First-principles data

When the gas-phase reaction Ca(dmap)2 + H2O → Ca(OH)(dmap) + Hdmap (dmap: 1-dimethylamino-2-propoxo) is calculated with ωB97M-V//PBE0-D3(BJ) (remark: not checked against measurements), the ΔG_rxn at 500 K and 1 bar is 21 kJ mol⁻¹ and the ΔG_rxn at 700 K and 1 bar is 10 kJ mol⁻¹.

We ran ωB97M-V//PBE0-D3(BJ) on the gas-phase reaction [ZnMe(NEtMe)]2 → 2 ZnMe(NEtMe) (remark: not checked against measurements) and found that its ΔG_rxn at 500 K and 1 bar is 26 kJ mol⁻¹ and its ΔG_rxn at 700 K and 1 bar is -16 kJ mol⁻¹.

When the gas-phase reaction NbCl5(NH3) → NbCl5 + NH3 is calculated with ωB97M-V//PBE0-D3(BJ) (remark: not checked against measurements), the ΔG_rxn at 500 K and 1 bar is 40 kJ mol⁻¹ and the ΔG_rxn at 700 K and 1 bar is 14 kJ mol⁻¹.